[r2SCAN] monoclinic hafnium oxide, defect pair of a Ca-on-Hf substitution and a C-on-O substitution, charge +2, at a 3-fold site of O, C1 symmetry, local vibrational mode: the 2nd highest of 2, mainly a stretch of O-C (remark: its lab check passed, but had no case like this): harmonic frequency ω = 1135 cm⁻¹, harmonic LVM frequency (defect carbon as ¹³C instead of ¹²C) = 1106 cm⁻¹, ¹⁸O-labelled mode wavenumber in the harmonic approximation (label replacing one ¹⁶O at 1.33 Å from the C of the defect) = 1114 cm⁻¹
[PBEsol] Si(110) surface with all other sites capped by H, band of the antisymmetric Si-H stretch of SiH2 bonded to Cl and Ge (one mode per cell) at the reacting site after the step SiH2Cl2(g) → SiH2Cl* + Cl* (at two bonded surface atoms (bare Ge and bare Ge)), lateral cell size 1.3 nm² (remark: the product may have lower forms): harmonic frequency ω = 2166 cm⁻¹
[r²SCAN+rVV10] hydroxylated (101) face of α-cristobalite SiO2 with 4.9 OH nm⁻² present as single silanols, band of the Si-O stretch of OH bonded to Si (mixed with the motion of the slab's own bonds; the higher in wavenumber of 2 such; one mode per cell) at the reacting site before the step O-Hf(C5H5)(NMe2)2* → O-HfH(C5H5)(NMe2)* + MeN=CH2 (earlier: HfCp(NMe2)3 binds at O-H and loses NMe2 as HNMe2), lateral cell size 1.6 nm² (remark: such values missed their lab check in r2SCAN+rVV10): harmonic frequency ω = 976 cm⁻¹, harmonic frequency ω of the deuterated analog (D for H) = 966 cm⁻¹
[RPBE at r²SCAN's lattice] alpha-alumina, defect pair of a native O interstitial and a C-on-Al substitution, charge -3, C1 symmetry, local vibrational mode: the 2nd highest of 3, mainly a stretch of O-C (remark: its lab check passed, but had no case like this): harmonic frequency ω = 1527 cm⁻¹
[rev-vdW-DF2] (0001) surface of β-Si3N4 bearing 6.0 NH2 and 6.0 NH per square nanometer, band of the less bonded N-H stretch of hydrogen-bonded NH2 bonded to Si (one mode per cell) at the reacting site after the step N-H* + Hf(NMe2)4 → N-Hf(NMe2)3* + HNMe2, lateral cell size 1.5 nm² (remark: such values missed their lab check in r2SCAN+rVV10; the product may have lower forms): harmonic frequency ω = 3467 cm⁻¹
[RPBE at r²SCAN's lattice] 4H-silicon carbide, interstitial F atom, 4H polytype, charge -1, C3v symmetry, local vibrational mode: the highest of 2 found about its light atoms, mostly of atoms other than the defect's F (remark: further local modes may be missing; may lie within the host's longitudinal optical band): harmonic frequency ω = 964 cm⁻¹
[HSE06 at r²SCAN's lattice] IGZO (InGaZnO4) (space group P2/m, monoclinic), defect pair of a native O interstitial and a Si-on-Ga substitution, Ga and Zn ordered in rows, charge -1, C1 symmetry, local vibrational mode: the 3rd highest of 4 (remark: its lab check passed, but had no case like this): harmonic frequency ω = 794 cm⁻¹
[r²SCAN+rVV10] 2×1-reconstructed (100) face of germanium with each row consisting of identically oriented OH–Ge–Ge–H dimers, band of the rock of CH3 bonded to N (the 2nd highest in wavenumber of 3 such; 3 modes per cell) at the reacting site after the step O-H* + Hf(NMe2)4 → O-Hf(NMe2)3* + HNMe2, lateral cell size 1.3 nm² (remark: the product may have lower forms): intensity-weighted band centre (harmonic) = 1156 cm⁻¹, harmonic frequency ω of the deuterated analog (D for H) = 927 cm⁻¹
[PBEsol at r²SCAN's lattice] cubic Y2O3 (space group Ia-3), Ge on Y's site next to N on O's site, charge 0, C1 symmetry, local vibrational mode: the only one found about its light atoms, mainly a stretch of Ge-N (remark: its lab check passed, but had no case like this; the defect has a further local mode, which wasn't calculated): harmonic frequency ω = 679 cm⁻¹
[PBEsol] AlN(10-10) passivated with one NH2 group on every outermost Al and one H atom on every outermost N, band of the symmetric N-H stretch of weakly hydrogen-bonded NH2 bonded to Al (4 modes per cell) at the reacting site before the step N-H* + Hf(NMe2)4 → N-Hf(NMe2)3* + HNMe2, lateral cell size 0.9 nm²: intensity-weighted band centre (harmonic) = 3308 cm⁻¹